First-principles data

HfZrLuAlOx glass (Hf:Zr:Lu:Al = 71:11:10:8); r²SCAN+rVV10 (remark: a learned potential made the glass); mass per unit volume: 8.485 g cm⁻³; Young modulus: 139 GPa; ⟨CN_cation⟩: 6.15; mean bond length ⟨d⟩: 2.100 angstrom; E_form: -3.69 eV/atom